compound, space group, system, method, result
GaB₅N₆, P6̄2m, "-2.4% biaxial strain in the (11-20) plane, other dimensions held", r²SCAN+D3(BJ), mean electron effective mass 0.69 electron masses
vacancy-ordered double perovskite Rb2TeBr6, Fm-3m, -, PET-OMat-S (machine-learned potential), volume 38.3 Å³ per atom
InGa6Sb7, Imm2, -0.75% uniaxial strain along [010], MACE-MPA-0 (machine-learned potential), volume 30.6 Å³ per atom
GeSi₂N₄, Imma, -0.8% biaxial strain in the (001) plane, PBE, volume 8.9 Å³ per atom
TiAl, P-6m2, -1% biaxial strain in the (0001) plane, LDA, "density of states within about 0.2 eV of the Fermi level 1.145 states/eV per atom; mean Fermi velocity 3.121 10⁵ m/s; energy relative to the unstrained cell 1.637 meV/atom; mean in-plane stress, positive in tension -2.309 GPa"
InGa₂Bi₃, P3m1, +2.25% biaxial strain in the (10-10) plane, PET-OMAD-S (machine-learned potential), "energy relative to the unstrained cell 6.329 meV/atom; mean in-plane stress, positive in tension 1.349 GPa"
LaCeAl2Sn2, P-6m2, -, r2SCAN, net magnetic moment 0.17 μB per atom
W₄S₅Se₃, Pm, Pm order with 46% unlike pairs, GFN1-xTB (tight binding), volume 17.7 Å³ per atom
Ge₂Si, Imm2, at 8 GPa, GW (G₀W₀@PBEsol), calculated band gap 0.82 eV
rock-salt germanium carbide, Fm3̄m, -, PBEsol, formation energy 1.15 eV per atom
Ba₃ZrTi₂O₉, Amm2, -2% uniaxial strain along [100], PBE, lattice constant a 4.019 Å; lattice constant b 17.64 Å; lattice constant c 5.915 Å; density 5.885 g/cm³; mean distance to the nearest neighbour 2.114 Å; shortest distance from Zr to its first shell of neighbours 2.027 Å
Nb₃W₃C₅, Cm, +0.8% biaxial strain in the (001) plane, SevenNet-l3i5 (machine-learned potential), "energy relative to the unstrained cell 1.171 meV/atom; mean in-plane stress, positive in tension 1.992 GPa"
Al3GaP4, P-43m, +0.75% uniaxial strain along [001], HSE06@PBE, calculated smallest direct gap 2.282 eV
LiGaGe-type lithium zinc antimonide, -, at 6 GPa, r²SCAN+rVV10, volume 18.2 Å³ per atom
TaNb₂MoCo₈, R3m, -2% biaxial strain in the (0001) plane, PBEsol, lattice constant a 4.583 Å; lattice constant c 23.26 Å; density 11.00 g/cm³; mean distance to the nearest neighbour 2.419 Å; shortest distance from Nb to its first shell of neighbours 2.636 Å; longest distance from Nb to its first shell of neighbours 2.940 Å
Ti₃Co₃Ge₂Si, P6̄, +4.5% shear strain between [11-20] and [1-100], PBEsol, mean distance to the nearest neighbour 2.391 Å; shortest distance from Co to its first shell of neighbours 2.265 Å; longest distance from Co to its first shell of neighbours 2.748 Å